First-principles data

1. amorphous InGaZnO4 with 6.9 OH per nm², W atom (bonded to 6 F, and to O of the surface) of intact adsorbed WF6, coverage 0.86 per nm²: PBEsol ΔSCF on r²SCAN+rVV10 geometries (remark: its lab check passed, but had no case like this; one small patch, and a learned potential made the glass; the surface is metastable, as it has a lower form; its calibration, in a metal, may not carry over; a bond of the surface opens; less sure, as electrons probably drifted into a level that the hole pulls down; functionals disagree widely; less sure for a transition metal in a compound) W 4f7/2 XPS binding energy referred to the vacuum level of the surface before adsorption and calibrated to a single measured peak 41.04 eV
2. amorphous SiO2 with 4.1 OH per nm², reaction O-[C4H12NSi]* + AlMe2(OiPr) → O-AlMe(OiPr)* + [C4H12NSi]Me (AlMe2(OiPr) = isopropoxodimethylaluminium) at a full inhibitor layer of bis(dimethylamino)dimethylsilane (bound by SiMe2(NMe2)2 + H* → SiC4H12N* + C2H7N; 2.1 per nm²), 1.45 nm² cell: rev-vdW-DF2//r²SCAN+rVV10 (remark: not checked against measurements; one patch of a glass that a learned potential made; the slab has a lower form) transition-state energy referenced to the reactants at infinite separation 0.77 eV, activation energy E$_{a}$ referenced to the adsorbed state 2.01 eV, E(adsorbed products) − E(separated reactants) -1.32 eV, energy of the separated products relative to the separated reactants -0.26 eV